Simulation summary

Formula  Space group  Case  Functional  Static dielectric constant κ
monoclinic Tl₂LiAgThO₄  Cm, No. 8  -  PBEsol  15.0
orthorhombic CsRb₂MgBr₅  Immm, No. 71  under biaxial strain of +1.5% in the (100) plane  PBEsol  8.1